| Compound | Symmetry | System | Theory | Remark | Surface energy [J/m²] |
|---|---|---|---|---|---|
| Nb1 Si2 Ta3(1 1 0) surface | #42 | - | r2SCAN | - | 2.6 |
| I1 La7 Na1 O32 Ta7(0 1 0) surface | #1 | - | r2SCAN | may be polar | 1.2 |
| Ag3 P1 Se4(0 1 0) surface | #31 | - | r2SCAN | - | 0.1 |
| KBa6SrBi3Te3 | R3 | (4-3-11) surface | r²SCAN+rVV10 | - | 0.6 |
| Ba2 F2 S3 Si1(1 0 1) surface | #62 | - | r²SCAN+rVV10 | - | 0.6 |
| Ge1 O8 Zr3(0 1 2) surface | #42 | - | r2SCAN | - | 1.2 |
| O4 W1 Y1($\bar{1}$ 1 1) surface | #2 | - | r2SCAN | - | 0.7 |
| Mo2 O9 Zn3(0 1 0) surface | #11 | - | r2SCAN | - | 0.5 |
| CuCrO4 | Cmcm | (010) surface | r²SCAN+U+rVV10 | - | 0.5 |
| Al3 Pd1(1 3 0) surface | #63 | - | PBEsol | - | 1.2 |
| In1 Nd2 Ni2(2 1 1) surface | #127 | without spin polarization | r2SCAN | - | 1.1 |
| Al1 Pt9(1 0 $\bar{1}$) surface | #2 | - | r2SCAN | - | 1.7 |
| Cu2 Se3 Si1(0 1 0) surface | #9 | - | r²SCAN+rVV10 | - | 0.5 |
| Pt7 Ru1 V4(0 0 1) surface | #35 | - | LDA | - | 2.7 |
| Gd1 Hg7 Li1 S8 Se8 Zn7(0 1 0) surface | #8 | - | r²SCAN+rVV10 | - | 0.5 |
| O1 Ra3 Sn1(10$\bar{1}$0) surface | #194 | - | r2SCAN | may be polar | 0.5 |
| Ba3Sc2Te2O12 | Pn-3m | (100) surface | r2SCAN | - | 1.4 |
| Cu2 O1(0 1 0) surface | #67 | - | r²SCAN+U+rVV10 | - | 0.9 |
| Al1 Ge1 Y2(0 1 2) surface | #11 | - | r2SCAN | - | 1.1 |
| Be4 O7 Te1(11$\bar{2}$0) surface | #186 | - | r2SCAN | may be polar | 1.9 |
| perovskite Mn$_2$FeSbO$_6$(0 0 1) surface | - | - | r²SCAN+U | - | 1.3 |
| Ge1 Ru9 Sb8 Zn6(2 1 1) surface | #225 | - | r²SCAN+rVV10 | - | 1.9 |
| Ir15 La16 O48 Y1(0 1 1) surface | #2 | - | r2SCAN | may be polar | 1.5 |
| Ge1 Hf1 Zr2(1 1 1) surface | #86 | - | PBEsol | - | 2.0 |